## Ba3Ti2O7 [Fmm2], oxygen self-interstitial (O_i)
r2SCAN with HSE06 band edges results
remark: further charges may be stable
zero phonon line (electron capture at charge -1): 1.95 eV

## tetragonal YOF, vanadium incorporated on the yttrium sublattice
r2SCAN with HSE06 band edges results
zero phonon line (electron capture at charge +1): 3.73 eV
relaxation energy (electron capture at charge +1): 1.13 eV
mean phonon energy (electron capture at charge +1): 84 meV
emission peak if radiative (electron capture at charge +1): 2.60 eV
emission width at 300 K (electron capture at charge +1): 0.75 eV

## monoclinic LaTaO4, tungsten incorporated on the tantalum sublattice (W_Ta)
r2SCAN with HSE06 band edges results
zero phonon line (hole capture at charge 0): 3.97 eV
relaxation energy (hole capture at charge 0): 0.94 eV
mean phonon energy (hole capture at charge 0): 85 meV
lower bound on the Huang Rhys factor (hole capture at charge 0): 11.0
classical barrier to nonradiative capture (hole capture at charge 0): 2.44 eV
emission peak if radiative (hole capture at charge 0): 3.03 eV

## Ca3MgO4 [Cmmm], V on Mg's site
r2SCAN with HSE06 band edges results
remark: Its formation energy is below zero at every Fermi level, so either the crystal takes up this defect in bulk, or a competing phase that would limit it isn't listed
zero phonon line (hole capture at charge 0): 3.20 eV
relaxation energy (hole capture at charge 0): 1.27 eV
mean phonon energy (hole capture at charge 0): 55 meV
lower bound on the Huang Rhys factor (hole capture at charge 0): 23.0
classical barrier to nonradiative capture (hole capture at charge 0): 0.73 eV
emission peak if radiative (hole capture at charge 0): 1.93 eV

## Bi7Ta3O18 [P1], tungsten incorporated on the tantalum sublattice (W_Ta), site 1a at 0.83 0.65 0.79
r2SCAN with HSE06 band edges results
zero phonon line (hole capture at charge 0): 2.81 eV
relaxation energy (hole capture at charge 0): 0.77 eV
mean phonon energy (hole capture at charge 0): 78 meV
lower bound on the Huang Rhys factor (hole capture at charge 0): 9.8
classical barrier to nonradiative capture (hole capture at charge 0): 1.36 eV
emission peak if radiative (hole capture at charge 0): 2.04 eV

## GaAl2As3 [Cc], interstitial Al
r2SCAN with HSE06 band edges results
remark: further charges may be stable
zero phonon line (electron capture at charge +3): 1.30 eV
relaxation energy (electron capture at charge +3): 0.09 eV
emission peak if radiative (electron capture at charge +3): 1.21 eV
emission width at 300 K (electron capture at charge +3): 0.16 eV

## h-YInO3, oxygen self-interstitial (O_i)
r2SCAN with HSE06 band edges results
remark: further charges may be stable
zero phonon line (hole capture at charge -2): 2.16 eV

## ZnWO3F2 [Cmcm], tungsten-on-zinc antisite (W_Zn)
r2SCAN with HSE06 band edges results
remark: further charges may be stable
zero phonon line (hole capture at charge +3): 2.98 eV
relaxation energy (hole capture at charge +3): 1.82 eV
mean phonon energy (hole capture at charge +3): 52 meV
classical barrier to nonradiative capture (hole capture at charge +3): 0.19 eV
emission peak if radiative (hole capture at charge +3): 1.16 eV
emission width at 300 K (hole capture at charge +3): 0.83 eV

## Li8Ta2O9 [P-1], Ta on Li's site, site 2i at 0.29 0.63 0.05
r2SCAN with HSE06 band edges results
remark: further charges may be stable
zero phonon line (hole capture at charge +2): 3.70 eV
relaxation energy (hole capture at charge +2): 1.14 eV
mean phonon energy (hole capture at charge +2): 71 meV
lower bound on the Huang Rhys factor (hole capture at charge +2): 16.0
classical barrier to nonradiative capture (hole capture at charge +2): 1.43 eV
emission peak if radiative (hole capture at charge +2): 2.56 eV

## CaBi2O4 [C2/c], oxygen self-interstitial (O_i)
r2SCAN with HSE06 band edges results
zero phonon line (hole capture at charge -2): 1.87 eV

## trirutile ZnTa2O6, tungsten incorporated on the tantalum sublattice (W_Ta)
r2SCAN with HSE06 band edges results
zero phonon line (hole capture at charge 0): 3.37 eV
relaxation energy (hole capture at charge 0): 1.03 eV
mean phonon energy (hole capture at charge 0): 76 meV
lower bound on the Huang Rhys factor (hole capture at charge 0): 13.5
classical barrier to nonradiative capture (hole capture at charge 0): 1.33 eV
emission peak if radiative (hole capture at charge 0): 2.34 eV

## SrY2Si3O10 [P-1], vanadium incorporated on the yttrium sublattice, site 2i at 0.34 0.24 0.69
r2SCAN with HSE06 band edges results
zero phonon line (electron capture at charge +1): 4.25 eV
relaxation energy (electron capture at charge +1): 1.15 eV
mean phonon energy (electron capture at charge +1): 90 meV
lower bound on the Huang Rhys factor (electron capture at charge +1): 12.9
classical barrier to nonradiative capture (electron capture at charge +1): 2.08 eV
emission peak if radiative (electron capture at charge +1): 3.10 eV

## Si2ON2 [Cmc2_1], niobium incorporated on the silicon sublattice (Nb_Si)
r2SCAN with HSE06 band edges results
zero phonon line (hole capture at charge 0): 3.31 eV

## La2Zr2O7 pyrochlore, zirconium self-interstitial (Zr_i)
r2SCAN with HSE06 band edges results
remark: further charges may be stable
zero phonon line (hole capture at charge +2): 3.86 eV

## Ge(TeO3)2 [P2_1/c], germanium self-interstitial (Ge_i)
r2SCAN with HSE06 band edges results
remark: further charges may be stable
zero phonon line (electron capture at charge +2): 2.70 eV
relaxation energy (electron capture at charge +2): 1.39 eV
emission peak if radiative (electron capture at charge +2): 1.31 eV
emission width at 300 K (electron capture at charge +2): 0.65 eV

## Mg2ZnO3 [Cmc21], interstitial O
r2SCAN with HSE06 band edges results
remark: further charges may be stable
zero phonon line (hole capture at charge -2): 3.39 eV
relaxation energy (hole capture at charge -2): 0.75 eV
mean phonon energy (hole capture at charge -2): 61 meV
lower bound on the Huang Rhys factor (hole capture at charge -2): 12.3
classical barrier to nonradiative capture (hole capture at charge -2): 2.33 eV
emission peak if radiative (hole capture at charge -2): 2.64 eV

## lithiowodginite (LiTa3O8), oxygen self-interstitial (O_i)
r2SCAN with HSE06 band edges results
zero phonon line (electron capture at charge +1): 3.13 eV
relaxation energy (electron capture at charge +1): 1.44 eV
emission peak if radiative (electron capture at charge +1): 1.69 eV

## BaTi2O5 [Pnma], iron incorporated on the titanium sublattice (Fe_Ti), site 4c at 0.27 0.25 0.9
r2SCAN with HSE06 band edges results
zero phonon line (hole capture at charge -1): 2.32 eV
relaxation energy (hole capture at charge -1): 1.10 eV
mean phonon energy (hole capture at charge -1): 57 meV
lower bound on the Huang Rhys factor (hole capture at charge -1): 19.3
classical barrier to nonradiative capture (hole capture at charge -1): 0.34 eV
emission peak if radiative (hole capture at charge -1): 1.22 eV

## B-Nb2O5, niobium vacancy (V_Nb)
r2SCAN with HSE06 band edges results
zero phonon line (electron capture at charge +2): 2.52 eV
relaxation energy (electron capture at charge +2): 1.22 eV
mean phonon energy (electron capture at charge +2): 64 meV
lower bound on the Huang Rhys factor (electron capture at charge +2): 19.0
classical barrier to nonradiative capture (electron capture at charge +2): 0.35 eV
emission peak if radiative (electron capture at charge +2): 1.30 eV

## double perovskite Sr2InNbO6 [P2_1/c], tungsten incorporated on the niobium sublattice (W_Nb)
r2SCAN with HSE06 band edges results
zero phonon line (hole capture at charge 0): 4.21 eV
relaxation energy (hole capture at charge 0): 0.99 eV
mean phonon energy (hole capture at charge 0): 81 meV
emission peak if radiative (hole capture at charge 0): 3.22 eV
emission width at 300 K (hole capture at charge 0): 0.70 eV

## SrZnAsF [P4/nmm], cobalt incorporated on the zinc sublattice (Co_Zn)
r2SCAN with HSE06 band edges results
zero phonon line (hole capture at charge -1): 0.89 eV
classical barrier to nonradiative capture (hole capture at charge -1): 0.31 eV
emission peak if radiative (hole capture at charge -1): 0.60 eV

## MgSn2O5 [Cmcm], magnesium-on-tin antisite (Mg_Sn)
r2SCAN with HSE06 band edges results
remark: further charges may be stable
zero phonon line (hole capture at charge -1): 1.84 eV

## Cd3ZnO4 [Pmn21], Mn on Zn's site
r2SCAN with HSE06 band edges results
remark: further charges may be stable
zero phonon line (electron capture at charge +3): 0.68 eV

## Lu4Zr3O12 [P1], niobium incorporated on the zirconium sublattice (Nb_Zr), site 1a at 0.39 0.69 0.86
r2SCAN with HSE06 band edges results
zero phonon line (hole capture at charge 0): 4.17 eV